DFT results

When ScZn2In (space group Ama2) is calculated with r²SCAN, the principal EFG component V_zz at the Sc site is 1.09 ×10²¹ V/m², the (V_xx − V_yy)/V_zz at the Sc site is 0.96, the Sc quadrupolar coupling constant C_Q (absolute value) is 5.80 MHz, the maximum scandium nuclear quadrupole resonance (NQR) frequency is 1.12 MHz, the principal EFG component V_zz at the In site is -9.17 ×10²¹ V/m² and the (V_xx − V_yy)/V_zz at the In site is 0.90.

When Y4Pd3Al (space group Pmm2, orthorhombic) is calculated with r²SCAN, the principal EFG component V_zz at the Al site is 2.01 ×10²¹ V/m², the (V_xx − V_yy)/V_zz at the Al site is 0.22, the Al quadrupolar coupling constant C_Q (absolute value) is 7.14 MHz and the maximum aluminum nuclear quadrupole resonance (NQR) frequency is 2.12 MHz.

When Zr4Zn3In (space group P4/mmm, tetragonal) is calculated with r²SCAN, the principal EFG component V_zz at the In site is -8.71 ×10²¹ V/m², the (V_xx − V_yy)/V_zz at the In site is 0.00, the In quadrupolar coupling constant C_Q (absolute value) is 163 MHz and the maximum indium nuclear quadrupole resonance (NQR) frequency is 27.1 MHz.

When BaZnF6 (space group R-3m) is calculated with r²SCAN, the principal EFG component V_zz at the Ba site is -2.27 ×10²¹ V/m², the (V_xx − V_yy)/V_zz at the Ba site is 0.00, the Ba quadrupolar coupling constant C_Q (absolute value) is 13.0 MHz, the maximum barium nuclear quadrupole resonance (NQR) frequency is 6.49 MHz, the principal EFG component V_zz at the Zn site is -0.48 ×10²¹ V/m² and the (V_xx − V_yy)/V_zz at the Zn site is 0.00.

We ran r²SCAN on Ga4SnS7 (space group Pmn21, orthorhombic) and found that its principal EFG component V_zz at the Sn site is -14.7 ×10²¹ V/m² and its (V_xx − V_yy)/V_zz at the Sn site is 0.49.

When Sr2RuN3 (space group C2/c) is calculated with r²SCAN, the principal EFG component V_zz at the Ru site is 9.44 ×10²¹ V/m², the (V_xx − V_yy)/V_zz at the Ru site is 0.70, the Ru quadrupolar coupling constant C_Q (absolute value) is 105 MHz and the maximum ruthenium nuclear quadrupole resonance (NQR) frequency is 29.2 MHz.

When GdSeF (space group P4/nmm) is calculated with r²SCAN, the principal EFG component V_zz at the Gd site is 6.27 ×10²¹ V/m², the (V_xx − V_yy)/V_zz at the Gd site is 0.00, the Gd quadrupolar coupling constant C_Q (absolute value) is 193 MHz, the maximum gadolinium nuclear quadrupole resonance (NQR) frequency is 96.3 MHz, the principal EFG component V_zz at the Se site is -4.60 ×10²¹ V/m² and the (V_xx − V_yy)/V_zz at the Se site is 0.00.

When Ba2NbO3N (space group Immm, orthorhombic) is calculated with r²SCAN, the principal EFG component V_zz at the Ba site is -5.48 ×10²¹ V/m², the (V_xx − V_yy)/V_zz at the Ba site is 0.83, the Ba quadrupolar coupling constant C_Q (absolute value) is 31.3 MHz, the maximum barium nuclear quadrupole resonance (NQR) frequency is 17.3 MHz, the principal EFG component V_zz at the Nb site is -12.9 ×10²¹ V/m² and the (V_xx − V_yy)/V_zz at the Nb site is 0.73.